crystal, symmetry, system, method, remark, result
Pca2₁ Hf0.5Zr0.5O2 with Mg on 3.12% and W on 3.12% of the cation sites, -, "stress-free, one quasi-random Hf15Zr15MgWO64 cell, uniform polarization reversal with oxygen crossing the cation planes, through Pbcm", r²SCAN, the same calculation in r2SCAN+rVV10 missed its lab check; real films switch at far lower fields, "forward intrinsic coercive field (maximum-slope estimate from the switching path) 16.9 MV/cm; intrinsic coercive field from the maximum slope of the switching path, backward 16.9 MV/cm"
Ti3SiC2, P63/mmc, Li on Si's site, r²SCAN, not checked against measurements, solution energy of Li relative to bulk Li and bulk Si 1.33 eV